formula; space group; case; functional; lowest zone-centre optic mode frequency (negative when imaginary) [cm-1]; direction-averaged optical dielectric constant; static refractive index n(0) averaged over directions; birefringence n∥ − n⊥ relative to the optic axis; lab value
zinc-blende ZnS; F-43m; -1% uniaxial strain along [001]; PBEsol+U+D3(BJ)-ATM; 294.9; 5.835; 2.416; -0.011; "unstrained ZnS (cubic, F-43m): electronic permittivity = 5.1 (298 K), refractive index = 2.3 (at 1060 nm, 298 K); unstrained ZnS (wurtzite, P63mc): size of the birefringence = 0.004 (single crystal, at 1400 nm)"